Relaxed structures from a DFT study of CH3CHOH adsorbed on Mo(110) precovered with 2.7 CH2CHCH2 per nm²

They can include metastable forms and reference structures, such as a clean host or a free molecule. Learned potentials proposed many of the starting structures, and made any amorphous part.

A slab (C11H20Mo64O), relaxed in rev-vdW-DF2 with the first 32 atoms held:
96
Lattice="10.9074 0 0 -3.6358 10.2836 0 0 0 25" pbc="T T F"
Mo 0 0 6
Mo 2.727 0 6
Mo 5.454 0 6
Mo 8.181 0 6
Mo -0.909 2.571 6
Mo 1.818 2.571 6
Mo 4.545 2.571 6
Mo 7.272 2.571 6
Mo -1.818 5.142 6
Mo 0.909 5.142 6
Mo 3.636 5.142 6
Mo 6.363 5.142 6
Mo -2.727 7.713 6
Mo 0 7.713 6
Mo 2.727 7.713 6
Mo 5.454 7.713 6
Mo 0.909 1.285 8.226
Mo 3.636 1.285 8.226
Mo 6.363 1.285 8.226
Mo 9.089 1.285 8.226
Mo 0 3.856 8.226
Mo 2.727 3.856 8.226
Mo 5.454 3.856 8.226
Mo 8.181 3.856 8.226
Mo -0.909 6.427 8.226
Mo 1.818 6.427 8.226
Mo 4.545 6.427 8.226
Mo 7.272 6.427 8.226
Mo -1.818 8.998 8.226
Mo 0.909 8.998 8.226
Mo 3.636 8.998 8.226
Mo 6.363 8.998 8.226
Mo 4.561 2.579 10.45
Mo 0.014 7.723 10.446
Mo 2.722 7.707 10.441
Mo 5.433 0.006 10.503
Mo 8.176 0.008 10.473
Mo 10.899 0.01 10.47
Mo 1.852 2.56 10.479
Mo 7.274 2.562 10.475
Mo 9.994 2.572 10.458
Mo 3.641 5.143 10.462
Mo 6.36 5.128 10.47
Mo 9.057 5.144 10.472
Mo 0.901 5.151 10.48
Mo -2.691 7.712 10.459
Mo 5.468 7.713 10.486
Mo -0.911 10.278 10.463
Mo 0.855 1.288 12.589
Mo 6.398 1.344 12.63
Mo 0.041 3.806 12.601
Mo 2.696 3.825 12.644
Mo 5.549 3.884 12.618
Mo 8.245 3.914 12.623
Mo 1.822 6.361 12.632
Mo 4.465 6.45 12.594
Mo -1.784 9.03 12.596
Mo 0.925 8.951 12.579
Mo 6.342 8.963 12.624
Mo 9.062 1.246 12.712
Mo -0.908 6.446 12.742
Mo 3.663 8.954 12.655
Mo 3.703 1.297 12.764
Mo 7.257 6.494 12.767
C 2.094 0.543 14.384
C -0.982 4.811 14.432
C 5.678 5.702 14.389
C 7.519 0.758 14.536
C 0.538 6.816 14.543
H 1.125 1.125 14.629
C 3.381 2.68 14.63
H -0.105 4.116 14.682
H 1.444 6.14 14.725
H 4.699 6.252 14.653
C 6.95 7.847 14.654
H 9.715 1.237 14.754
H 2.409 3.247 14.762
H 5.615 4.668 14.807
H 5.983 8.4 14.809
O 3.666 9.583 14.833
H -1.635 9.805 14.823
C 3.278 1.248 14.9
H 6.608 1.29 14.917
H 8.995 4.377 14.868
C -0.747 6.197 14.879
C 6.868 6.407 14.891
H 0.689 7.791 15.04
H 2.723 9.477 15.085
H 4.199 3.165 15.175
H 7.78 8.327 15.186
C 8.729 1.221 15.325
H 7.512 5.925 15.632
H -1.4 6.657 15.624
H 3.902 0.782 15.667
H 8.58 2.237 15.716
H 8.932 0.528 16.158

A slab (C11H20Mo64O), relaxed in rev-vdW-DF2 with the first 32 atoms held:
96
Lattice="10.9074 0 0 -3.6358 10.2836 0 0 0 25" pbc="T T F"
Mo 0 0 6
Mo 2.727 0 6
Mo 5.454 0 6
Mo 8.181 0 6
Mo -0.909 2.571 6
Mo 1.818 2.571 6
Mo 4.545 2.571 6
Mo 7.272 2.571 6
Mo -1.818 5.142 6
Mo 0.909 5.142 6
Mo 3.636 5.142 6
Mo 6.363 5.142 6
Mo -2.727 7.713 6
Mo 0 7.713 6
Mo 2.727 7.713 6
Mo 5.454 7.713 6
Mo 0.909 1.285 8.226
Mo 3.636 1.285 8.226
Mo 6.363 1.285 8.226
Mo 9.089 1.285 8.226
Mo 0 3.856 8.226
Mo 2.727 3.856 8.226
Mo 5.454 3.856 8.226
Mo 8.181 3.856 8.226
Mo -0.909 6.427 8.226
Mo 1.818 6.427 8.226
Mo 4.545 6.427 8.226
Mo 7.272 6.427 8.226
Mo -1.818 8.998 8.226
Mo 0.909 8.998 8.226
Mo 3.636 8.998 8.226
Mo 6.363 8.998 8.226
Mo 2.72 0.016 10.443
Mo 9.998 2.562 10.407
Mo 2.745 7.708 10.437
Mo 5.443 0.01 10.468
Mo 8.168 0.006 10.467
Mo 1.817 2.586 10.47
Mo 4.53 2.587 10.453
Mo 7.259 2.58 10.465
Mo 3.634 5.139 10.486
Mo 6.342 5.138 10.466
Mo 9.069 5.139 10.458
Mo 0.896 5.151 10.48
Mo -2.715 7.699 10.474
Mo -0.021 7.72 10.473
Mo 5.465 7.701 10.483
Mo -3.632 10.277 10.473
Mo 8.198 3.829 12.545
Mo 0.933 9.013 12.539
Mo 0.808 1.268 12.579
Mo 3.608 1.284 12.638
Mo 9.064 1.309 12.626
Mo 0.03 3.89 12.641
Mo 5.443 3.855 12.65
Mo 1.858 6.476 12.612
Mo 4.507 6.53 12.647
Mo 6.366 8.987 12.609
Mo 6.34 1.268 12.66
Mo 2.709 3.826 12.691
Mo 7.286 6.385 12.742
Mo -1.792 9.005 12.721
Mo 3.641 9.076 12.65
Mo -0.825 6.394 12.759
C 6.955 4.656 14.371
C -0.334 9.887 14.358
C -2.803 10.04 14.511
C 7.222 0.454 14.584
H 3.418 0.721 14.629
C 1.06 3.974 14.607
H 5.932 4.178 14.632
C 0.49 6.445 14.591
C 5.97 6.918 14.572
H 0.899 0.874 14.689
H 4.941 6.449 14.722
H 1.614 6.579 14.708
H 3.81 9.615 14.681
O 8.561 1.113 14.794
H 7.743 3.98 14.788
H 2.116 4.309 14.821
C 0.063 5.056 14.757
H 0.559 9.357 14.771
C 7.073 6.026 14.882
C -1.591 9.307 14.852
H 7.187 9.659 14.997
H 5.978 7.891 15.085
H 0.844 3.079 15.202
H 0.02 7.194 15.24
H 9.138 0.544 15.346
H -0.786 4.854 15.418
H 7.834 6.285 15.624
H -1.596 8.515 15.606
H 5.456 0.236 15.837
C 6.394 0.804 15.818
H 6.145 1.875 15.835
H 6.951 0.567 16.745

A slab (C11H20Mo64O), relaxed in rev-vdW-DF2 with the first 32 atoms held:
96
Lattice="10.9074 0 0 -3.6358 10.2836 0 0 0 25" pbc="T T F"
Mo 0 0 6
Mo 2.727 0 6
Mo 5.454 0 6
Mo 8.181 0 6
Mo -0.909 2.571 6
Mo 1.818 2.571 6
Mo 4.545 2.571 6
Mo 7.272 2.571 6
Mo -1.818 5.142 6
Mo 0.909 5.142 6
Mo 3.636 5.142 6
Mo 6.363 5.142 6
Mo -2.727 7.713 6
Mo 0 7.713 6
Mo 2.727 7.713 6
Mo 5.454 7.713 6
Mo 0.909 1.285 8.226
Mo 3.636 1.285 8.226
Mo 6.363 1.285 8.226
Mo 9.089 1.285 8.226
Mo 0 3.856 8.226
Mo 2.727 3.856 8.226
Mo 5.454 3.856 8.226
Mo 8.181 3.856 8.226
Mo -0.909 6.427 8.226
Mo 1.818 6.427 8.226
Mo 4.545 6.427 8.226
Mo 7.272 6.427 8.226
Mo -1.818 8.998 8.226
Mo 0.909 8.998 8.226
Mo 3.636 8.998 8.226
Mo 6.363 8.998 8.226
Mo -0.895 2.56 10.416
Mo 4.54 2.574 10.435
Mo 6.352 5.141 10.45
Mo 2.734 7.694 10.439
Mo 8.161 7.731 10.427
Mo 0.005 0.005 10.477
Mo 2.724 0.013 10.46
Mo 5.442 0.003 10.472
Mo 8.166 0.007 10.471
Mo 1.822 2.573 10.488
Mo 7.274 2.579 10.466
Mo 0.918 5.132 10.477
Mo 3.62 5.144 10.494
Mo -1.82 5.15 10.468
Mo 0.001 7.707 10.485
Mo 5.453 7.708 10.487
Mo 0.807 1.32 12.623
Mo 3.647 1.266 12.647
Mo 5.492 3.849 12.631
Mo 8.219 3.816 12.56
Mo -0.004 3.871 12.638
Mo -0.953 6.443 12.581
Mo 4.516 6.541 12.612
Mo 0.95 8.955 12.582
Mo 6.364 8.982 12.596
Mo 6.341 1.26 12.67
Mo 9.07 1.297 12.652
Mo 2.83 3.82 12.665
Mo 7.293 6.388 12.723
Mo -1.789 9.014 12.72
Mo 3.6 9.063 12.656
Mo 1.8 6.378 12.792
C 6.949 4.691 14.367
C 0.176 5.503 14.39
C -0.305 9.873 14.351
C 6.025 7.002 14.544
C -2.758 10.096 14.533
C 7.217 0.443 14.601
H 3.482 0.705 14.627
H 5.929 4.214 14.63
H -0.004 4.381 14.628
H 0.979 0.934 14.711
H 2.373 4.024 14.746
C 2.595 5.138 14.659
H 4.981 6.621 14.722
H 3.794 9.604 14.697
O 8.559 1.091 14.807
H 7.738 4.015 14.787
H -0.698 6.06 14.809
H 0.576 9.305 14.754
C 1.451 5.972 14.932
C 7.096 6.066 14.861
C -1.567 9.33 14.859
H 6.096 7.987 15.033
H 7.227 9.744 15.024
H 3.511 5.375 15.205
H 9.132 0.532 15.374
H 7.868 6.311 15.595
H -1.579 8.526 15.601
H 1.486 6.773 15.675
C 6.389 0.802 15.832
H 6.138 1.873 15.842
H 5.453 0.23 15.856
H 6.948 0.572 16.76

A slab (C11H20Mo64O), relaxed in rev-vdW-DF2 with the first 32 atoms held:
96
Lattice="10.9074 0 0 -3.6358 10.2836 0 0 0 25" pbc="T T F"
Mo 0 0 6
Mo 2.727 0 6
Mo 5.454 0 6
Mo 8.181 0 6
Mo -0.909 2.571 6
Mo 1.818 2.571 6
Mo 4.545 2.571 6
Mo 7.272 2.571 6
Mo -1.818 5.142 6
Mo 0.909 5.142 6
Mo 3.636 5.142 6
Mo 6.363 5.142 6
Mo -2.727 7.713 6
Mo 0 7.713 6
Mo 2.727 7.713 6
Mo 5.454 7.713 6
Mo 0.909 1.285 8.226
Mo 3.636 1.285 8.226
Mo 6.363 1.285 8.226
Mo 9.089 1.285 8.226
Mo 0 3.856 8.226
Mo 2.727 3.856 8.226
Mo 5.454 3.856 8.226
Mo 8.181 3.856 8.226
Mo -0.909 6.427 8.226
Mo 1.818 6.427 8.226
Mo 4.545 6.427 8.226
Mo 7.272 6.427 8.226
Mo -1.818 8.998 8.226
Mo 0.909 8.998 8.226
Mo 3.636 8.998 8.226
Mo 6.363 8.998 8.226
Mo 0.001 0.014 10.416
Mo 3.63 5.133 10.429
Mo 1.818 10.259 10.437
Mo -0.908 2.589 10.476
Mo 1.819 2.559 10.463
Mo 4.548 2.558 10.481
Mo 7.284 2.564 10.456
Mo 0.906 5.135 10.492
Mo 6.382 5.127 10.456
Mo 9.069 5.158 10.455
Mo -2.704 7.731 10.45
Mo 0.009 7.702 10.474
Mo 2.718 7.711 10.482
Mo 5.482 7.705 10.464
Mo -0.89 10.276 10.481
Mo 4.549 10.279 10.494
Mo 0.911 1.316 12.623
Mo 3.769 1.272 12.639
Mo 9.102 1.267 12.599
Mo 5.448 3.793 12.554
Mo -0.05 3.911 12.607
Mo 8.167 3.851 12.646
Mo 4.526 6.368 12.566
Mo -0.913 6.466 12.641
Mo -1.844 9.056 12.564
Mo 6.453 1.282 12.682
Mo 2.686 3.851 12.735
Mo 1.903 6.422 12.662
Mo 7.209 6.432 12.713
Mo 6.357 8.941 12.666
Mo 3.683 8.979 12.664
Mo 0.91 8.984 12.772
C 1.255 2.966 14.377
C -0.681 8.122 14.372
C 3.736 2.846 14.525
C 5.915 6.277 14.54
C 7.714 1.749 14.565
H 1.143 1.844 14.627
H -0.85 7.002 14.623
C 1.759 7.842 14.628
H 8.805 1.429 14.666
H 3.689 1.718 14.701
H 4.784 6.237 14.659
H 1.598 6.718 14.739
C 6.459 7.627 14.717
C 5.515 8.777 14.696
O 7.772 3.245 14.773
H 0.36 3.499 14.798
H -1.559 8.69 14.775
C 2.508 3.546 14.874
C 0.578 8.626 14.914
H 4.653 3.233 15.003
H 4.493 8.5 15.014
H 6.334 5.465 15.147
H 2.658 8.13 15.181
H 5.859 9.644 15.274
H 8.511 3.471 15.381
H 7.345 7.735 15.351
H 2.496 4.36 15.602
H 0.589 9.437 15.647
H 7.071 0.06 15.76
C 7.014 1.156 15.786
H 5.951 1.437 15.811
H 7.481 1.506 16.728

A slab (C11H20Mo64O), relaxed in rev-vdW-DF2 with the first 32 atoms held:
96
Lattice="10.9074 0 0 -3.6358 10.2836 0 0 0 25" pbc="T T F"
Mo 0 0 6
Mo 2.727 0 6
Mo 5.454 0 6
Mo 8.181 0 6
Mo -0.909 2.571 6
Mo 1.818 2.571 6
Mo 4.545 2.571 6
Mo 7.272 2.571 6
Mo -1.818 5.142 6
Mo 0.909 5.142 6
Mo 3.636 5.142 6
Mo 6.363 5.142 6
Mo -2.727 7.713 6
Mo 0 7.713 6
Mo 2.727 7.713 6
Mo 5.454 7.713 6
Mo 0.909 1.285 8.226
Mo 3.636 1.285 8.226
Mo 6.363 1.285 8.226
Mo 9.089 1.285 8.226
Mo 0 3.856 8.226
Mo 2.727 3.856 8.226
Mo 5.454 3.856 8.226
Mo 8.181 3.856 8.226
Mo -0.909 6.427 8.226
Mo 1.818 6.427 8.226
Mo 4.545 6.427 8.226
Mo 7.272 6.427 8.226
Mo -1.818 8.998 8.226
Mo 0.909 8.998 8.226
Mo 3.636 8.998 8.226
Mo 6.363 8.998 8.226
Mo 4.546 2.56 10.447
Mo 2.725 7.722 10.439
Mo 8.17 7.716 10.444
Mo 2.714 0.024 10.477
Mo 5.444 0.009 10.467
Mo 8.164 0.02 10.476
Mo 10.88 0.006 10.466
Mo -0.886 2.557 10.453
Mo 1.834 2.592 10.457
Mo 7.277 2.578 10.469
Mo 0.895 5.143 10.461
Mo 3.624 5.145 10.491
Mo 6.35 5.141 10.463
Mo 9.076 5.144 10.476
Mo 0.009 7.706 10.46
Mo 5.44 7.703 10.472
Mo 5.475 3.848 12.627
Mo 8.235 3.832 12.578
Mo 0.032 3.913 12.649
Mo 2.779 3.871 12.583
Mo -0.954 6.51 12.625
Mo 4.517 6.542 12.644
Mo -1.855 8.959 12.575
Mo 0.842 8.983 12.606
Mo 6.361 9.029 12.594
Mo 3.623 9.057 12.63
Mo 3.617 1.216 12.659
Mo 6.314 1.247 12.666
Mo 0.89 1.333 12.731
Mo 9.057 1.334 12.668
Mo 1.838 6.428 12.726
Mo 7.24 6.38 12.76
C 6.963 4.637 14.376
C 1.488 4.802 14.403
C -2.933 9.836 14.389
C 0.517 7.091 14.487
C 7.159 0.39 14.579
C 2.308 1.45 14.617
H 5.952 4.119 14.613
C 5.869 6.832 14.617
H -2.076 9.105 14.64
H 3.136 0.674 14.71
H 0.472 4.313 14.653
H 4.873 6.294 14.736
H -0.527 6.656 14.671
H 3.775 9.556 14.658
O 8.472 1.079 14.824
H 7.772 3.987 14.796
H 2.296 4.181 14.847
H 7.045 9.41 14.832
C 0.982 0.909 14.877
C 7.013 5.998 14.91
C 1.595 6.188 14.866
H 0.554 8.095 14.953
H 5.822 7.796 15.137
H 2.548 2.342 15.2
H 9.049 0.527 15.395
H 0.338 1.38 15.627
H 7.772 6.287 15.641
H 2.358 6.476 15.594
H 5.352 0.077 15.724
C 6.271 0.677 15.786
H 5.982 1.739 15.825
H 6.79 0.427 16.733

A slab (C9H15Mo64), relaxed in rev-vdW-DF2 with the first 32 atoms held:
88
Lattice="10.9074 0 0 -3.6358 10.2836 0 0 0 25" pbc="T T F"
Mo 0 0 6
Mo 2.727 0 6
Mo 5.454 0 6
Mo 8.181 0 6
Mo -0.909 2.571 6
Mo 1.818 2.571 6
Mo 4.545 2.571 6
Mo 7.272 2.571 6
Mo -1.818 5.142 6
Mo 0.909 5.142 6
Mo 3.636 5.142 6
Mo 6.363 5.142 6
Mo -2.727 7.713 6
Mo 0 7.713 6
Mo 2.727 7.713 6
Mo 5.454 7.713 6
Mo 0.909 1.285 8.226
Mo 3.636 1.285 8.226
Mo 6.363 1.285 8.226
Mo 9.089 1.285 8.226
Mo 0 3.856 8.226
Mo 2.727 3.856 8.226
Mo 5.454 3.856 8.226
Mo 8.181 3.856 8.226
Mo -0.909 6.427 8.226
Mo 1.818 6.427 8.226
Mo 4.545 6.427 8.226
Mo 7.272 6.427 8.226
Mo -1.818 8.998 8.226
Mo 0.909 8.998 8.226
Mo 3.636 8.998 8.226
Mo 6.363 8.998 8.226
Mo -0.902 2.554 10.429
Mo 4.53 2.58 10.432
Mo 2.736 7.701 10.444
Mo 8.167 7.731 10.428
Mo 2.727 0.015 10.469
Mo 5.445 0.008 10.465
Mo 1.819 2.573 10.488
Mo 7.263 2.574 10.465
Mo 0.916 5.135 10.473
Mo 3.617 5.144 10.486
Mo 6.352 5.141 10.453
Mo 9.083 5.15 10.467
Mo 0 7.711 10.484
Mo 5.466 7.708 10.49
Mo -3.624 10.279 10.483
Mo 4.543 10.282 10.453
Mo 0.808 1.322 12.632
Mo 3.647 1.281 12.643
Mo 6.379 1.277 12.597
Mo 9.037 1.294 12.609
Mo 8.221 3.801 12.59
Mo -0.016 3.868 12.638
Mo 5.481 3.864 12.627
Mo -0.954 6.45 12.582
Mo 4.511 6.531 12.61
Mo 0.983 8.971 12.604
Mo 3.581 9.043 12.613
Mo 6.332 9.011 12.621
Mo 2.825 3.823 12.663
Mo 7.29 6.397 12.715
Mo -1.785 9.025 12.727
Mo 1.791 6.381 12.787
C 6.931 4.716 14.361
C 0.18 5.506 14.39
C -0.275 9.907 14.363
C 6.018 7.037 14.522
H 3.499 0.743 14.627
H 5.914 4.237 14.627
H -0.003 4.389 14.633
C -2.735 10.122 14.554
H 1.019 0.964 14.701
H 2.389 4.036 14.738
C 2.602 5.153 14.65
H 4.971 6.661 14.703
H 7.72 4.039 14.785
H -0.694 6.069 14.803
C 7.081 6.093 14.85
H 0.614 9.37 14.788
C 1.454 5.979 14.93
C -1.539 9.366 14.87
H 6.088 8.021 15.014
H 7.251 9.81 15.063
H 3.517 5.395 15.194
H 7.851 6.338 15.585
H -1.548 8.555 15.602
H 1.49 6.786 15.665
